DFT results

* EuThF₆ (space group Cmme, #67), 151Eu Mössbauer resonance: r2SCAN meta-GGA isomeric shift of Eu referred to EuF₃ -15.6 mm/s, Eu Mössbauer quadrupole coupling constant e²qQ 8.64 mm/s, europium electric field gradient (Vzz) 6.87 ×10²¹ V/m², EFG asymmetry parameter η at the Eu site 0.46
* Sr₂Eu₂SnF₁₀ (space group I4/mmm, #139), 151Eu Mössbauer resonance: r2SCAN meta-GGA isomeric shift of Eu referred to EuF₃ -14.1 mm/s, Eu Mössbauer quadrupole coupling constant e²qQ 0.12 mm/s, europium electric field gradient (Vzz) 0.095 ×10²¹ V/m², EFG asymmetry parameter η at the Eu site 0.00
* K₅EuTaP₄ (space group Cc, #9), 151Eu Mössbauer resonance: r2SCAN+rVV10 isomeric shift of Eu referred to EuF₃ -10.9 mm/s, Eu Mössbauer quadrupole coupling constant e²qQ -16.63 mm/s, europium electric field gradient (Vzz) -13.2 ×10²¹ V/m², EFG asymmetry parameter η at the Eu site 0.48
* EuPSe₃ (space group P2₁/c, #14), 151Eu Mössbauer resonance: r2SCAN+rVV10 isomeric shift of Eu referred to EuF₃ -12.8 mm/s, Eu Mössbauer quadrupole coupling constant e²qQ -5.12 mm/s, europium electric field gradient (Vzz) -4.07 ×10²¹ V/m², EFG asymmetry parameter η at the Eu site 0.70
* EuIn (space group P4/mmm), 151Eu Mössbauer spectrum: r2SCAN meta-GGA isomeric shift of Eu referred to EuF₃ -8.3 mm/s, Eu Mössbauer quadrupole coupling constant e²qQ 1.59 mm/s, europium electric field gradient (Vzz) 1.27 ×10²¹ V/m², EFG asymmetry parameter η at the Eu site 0.00
* NaEuP₃O₉ (space group P1̄, #2), 151Eu Mössbauer resonance: r2SCAN meta-GGA isomeric shift of Eu referred to EuF₃ -14.9 mm/s, Eu Mössbauer quadrupole coupling constant e²qQ 15.81 mm/s, europium electric field gradient (Vzz) 12.6 ×10²¹ V/m², EFG asymmetry parameter η at the Eu site 0.30
* EuPtGa (space group Pnma), 151Eu Mössbauer spectrum: r2SCAN meta-GGA isomeric shift of Eu referred to EuF₃ -5.6 mm/s, Eu Mössbauer quadrupole coupling constant e²qQ 7.11 mm/s, europium electric field gradient (Vzz) 5.66 ×10²¹ V/m², EFG asymmetry parameter η at the Eu site 0.17
* Ni2In-type europium dihydride, 151Eu Mössbauer resonance: r2SCAN meta-GGA isomeric shift of Eu referred to EuF₃ -9.8 mm/s, Eu Mössbauer quadrupole coupling constant e²qQ 22.07 mm/s, europium electric field gradient (Vzz) 17.6 ×10²¹ V/m², EFG asymmetry parameter η at the Eu site 0.00
* TlEuBr₃ (space group Cmcm, #63), 151Eu Mössbauer resonance: r2SCAN+rVV10 isomeric shift of Eu referred to EuF₃ -13.4 mm/s, Eu Mössbauer quadrupole coupling constant e²qQ 4.38 mm/s, europium electric field gradient (Vzz) 3.48 ×10²¹ V/m², EFG asymmetry parameter η at the Eu site 0.02
* ordered EuCd₀.₅Zn₀.₅ (space group P4/mmm, #123), 151Eu Mössbauer resonance: r2SCAN meta-GGA isomeric shift of Eu referred to EuF₃ -6.7 mm/s, Eu Mössbauer quadrupole coupling constant e²qQ -1.63 mm/s, europium electric field gradient (Vzz) -1.30 ×10²¹ V/m², EFG asymmetry parameter η at the Eu site 0.00
* EuCuScTe₃ (space group Cmcm, #63), 151Eu Mössbauer resonance: r2SCAN+rVV10 isomeric shift of Eu referred to EuF₃ -12.8 mm/s, Eu Mössbauer quadrupole coupling constant e²qQ -5.79 mm/s, europium electric field gradient (Vzz) -4.61 ×10²¹ V/m², EFG asymmetry parameter η at the Eu site 0.20
* Na4EuSi2Se6 (space group C2), 151Eu Mössbauer spectrum: r2SCAN+rVV10 isomeric shift of Eu referred to EuF₃ -12.1 mm/s, Eu Mössbauer quadrupole coupling constant e²qQ -3.71 mm/s, europium electric field gradient (Vzz) -2.95 ×10²¹ V/m², EFG asymmetry parameter η at the Eu site 0.08
* LaEu₂SnN (space group P4/mmm, #123), 151Eu Mössbauer resonance: r2SCAN+rVV10 isomeric shift of Eu referred to EuF₃ -7.1 mm/s, Eu Mössbauer quadrupole coupling constant e²qQ -42.78 mm/s, europium electric field gradient (Vzz) -34.0 ×10²¹ V/m², EFG asymmetry parameter η at the Eu site 0.07
* Eu₂CuGe₄O₁₂ (space group P1̄, #2), 151Eu Mössbauer resonance: r2SCAN meta-GGA isomeric shift of Eu referred to EuF₃ 1.9 mm/s
* FrEuMnSe₃ (space group Cmcm, #63), 151Eu Mössbauer resonance: r2SCAN+rVV10 isomeric shift of Eu referred to EuF₃ -5.0 mm/s, Eu Mössbauer quadrupole coupling constant e²qQ 5.99 mm/s, europium electric field gradient (Vzz) 4.76 ×10²¹ V/m², EFG asymmetry parameter η at the Eu site 0.06
* EuAg₄In₈ (space group I4/mmm, #139), 151Eu Mössbauer resonance: r2SCAN meta-GGA isomeric shift of Eu referred to EuF₃ -11.9 mm/s
* rock-salt europium(II) selenide (space group Fm3̄m, #225), 151Eu Mössbauer resonance: r2SCAN+rVV10 isomeric shift of Eu referred to EuF₃ -11.1 mm/s, Eu Mössbauer quadrupole coupling constant e²qQ 0.00 mm/s
* EuZrAs₂ (space group R3̄m, #166), 151Eu Mössbauer resonance: r2SCAN meta-GGA isomeric shift of Eu referred to EuF₃ -7.9 mm/s, Eu Mössbauer quadrupole coupling constant e²qQ 0.65 mm/s, europium electric field gradient (Vzz) 0.52 ×10²¹ V/m², EFG asymmetry parameter η at the Eu site 0.00
* EuPdCuP₂ (space group I4̄m2, #119), 151Eu Mössbauer resonance: r2SCAN meta-GGA isomeric shift of Eu referred to EuF₃ -9.1 mm/s, Eu Mössbauer quadrupole coupling constant e²qQ -2.21 mm/s, europium electric field gradient (Vzz) -1.76 ×10²¹ V/m², EFG asymmetry parameter η at the Eu site 0.00
* LaEuGa3O7 (space group Cmm2), 151Eu Mössbauer spectrum: r2SCAN meta-GGA isomeric shift of Eu referred to EuF₃ -12.8 mm/s, Eu Mössbauer quadrupole coupling constant e²qQ -22.34 mm/s, europium electric field gradient (Vzz) -17.8 ×10²¹ V/m², EFG asymmetry parameter η at the Eu site 0.24
* Ca₃EuV₄O₁₂ (space group Pm, #6), 151Eu Mössbauer resonance: r2SCAN meta-GGA isomeric shift of Eu referred to EuF₃ -5.2 mm/s
* EuEr2S4 (space group Pnma), 151Eu Mössbauer spectrum: r2SCAN meta-GGA isomeric shift of Eu referred to EuF₃ -12.6 mm/s, Eu Mössbauer quadrupole coupling constant e²qQ -2.01 mm/s, europium electric field gradient (Vzz) -1.60 ×10²¹ V/m², EFG asymmetry parameter η at the Eu site 0.36
* EuRuB (space group P4/nmm, #129), 151Eu Mössbauer resonance: r2SCAN+rVV10 isomeric shift of Eu referred to EuF₃ -7.1 mm/s, Eu Mössbauer quadrupole coupling constant e²qQ -13.57 mm/s, europium electric field gradient (Vzz) -10.8 ×10²¹ V/m², EFG asymmetry parameter η at the Eu site 0.00
* EuAl₃AmO₇ (space group Cmm2, #35), 151Eu Mössbauer resonance: r2SCAN meta-GGA isomeric shift of Eu referred to EuF₃ -8.8 mm/s